First-principles data

PBEsol run on rock-salt LiCl in Fm-3m finished: bulk modulus = 35 GPa [measured: bulk modulus = 29.8 GPa (rocksalt, 293 K)]